First-principles data

[Boltzmann equation in r²SCAN] MnPt3O8 (P2/m) (remark: without scattering by spins): lattice thermal conductivity anisotropy ratio κ_max/κ_min at 300 K (BTE, r2SCAN) = 1.55, worst-direction phonon thermal conductivity k_ph at 300 K (Boltzmann transport, r2SCAN) = 37.47 W m⁻¹ K⁻¹, average κ_L (r2SCAN, 300 K) = 45.7 W m⁻¹ K⁻¹
[r2SCAN] Dy5Mg24 (I-43m) (remark: 4f moments left out): net spin moment = 0.0 Bohr magnetons per atom
[Boltzmann equation in r²SCAN] beryllium silicate (Pc), temperature: 300, grain: 20: lattice thermal conductivity (κ_xx + κ_yy + κ_zz)/3 at 300 K (r2SCAN, BTE) = 78.78 W m⁻¹ K⁻¹, worst-direction phonon thermal conductivity k_ph at 300 K (Boltzmann transport, r2SCAN) = 62.14 W m⁻¹ K⁻¹, lattice thermal conductivity anisotropy ratio κ_max/κ_min at 300 K (BTE, r2SCAN) = 1.54, mean relative phonon linewidth at 300 K (BTE, r2SCAN) = 0.33 %, ratio of coherence conductivity κ_c to total lattice thermal conductivity κ_L at 300 K (BTE with the r2SCAN functional) = 0.23 %, direction-averaged κ_L (r2SCAN, 300 K, 20 nm grains) = 14.1 W m⁻¹ K⁻¹
[MPB, on r²SCAN with the gap of HSE06] AgCuSb2S4 (P21/m): min. pitch of two adjacent waveguides operating at 1550 nm = 1078 nm
[r2SCAN] Mg7AlTi16O32 (P-43m): E_form = -3.1 eV/atom
[r²SCAN+rVV10] HgZnGeTe4 (I-4): net spin moment = 0.0 Bohr magnetons per atom
[r²SCAN+rVV10] carbon disulfide (Cmce), (113) facet: E_surf = 0.1 J/m^2
[r2SCAN] Nb4Mo2C5 (C2/m), (131) facet: vacuum work function = 3.8 eV